r2SCAN+rVV10 run on native copper oxide modeled as Cu₂O(100) with 5.6 bridging OH nm⁻², inhibitor layer of butanethiol (bound by BuSH + OH* → C4H9S* + H2O), A = 1.43 nm², θ = 0.7 molecules nm⁻² finished: mean S-Cu bond length to the surface = 2.14 angstrom, average Bader partial charge of the largest surface-bound fragment of a molecule = -0.36 e, Δμ per cell vs. the uninhibited surface (positive for positive end outward) = 0.04 e Å